First-principles data

Q: What does r²SCAN+rVV10 give for the reaction PH3(g) + H* → PH2* + H2(g) (exchange with a surface group; the two bonds swap partners) at a surface Ge atom next to Ge on H-passivated Si(001)-(2×1) (surface cell area 2.36 nm²)?
A: The P-Ge distance at the transition state (a bond that the reaction forms) is 2.76 Å, the H-H distance at the transition state (a bond that the reaction forms) is 0.98 Å, the P-H distance at the transition state (a bond that the reaction breaks) is 1.68 Å, the Ge-H distance at the transition state (a bond that the reaction breaks) is 1.87 Å and the lower bound on the transition state's imaginary frequency is 1160 cm-1.

Task: estimate the r²SCAN+rVV10 result for the reaction PH3(g) → PH2* + H* (dissociative adsorption; PH2 goes to the Ge atom and H to the Sn atom) at the two atoms of one dimer (bare Ge and bare Sn) on clean Ge(001)-(2×1) (surface cell area 2.56 nm²).
Answer: P-Ge distance at the transition state (a bond that the reaction forms) 2.35 Å, H-Sn distance at the transition state (a bond that the reaction forms) 2.04 Å, P-H distance at the transition state (a bond that the reaction breaks) 1.72 Å and lower bound on the transition state's imaginary frequency 826 cm-1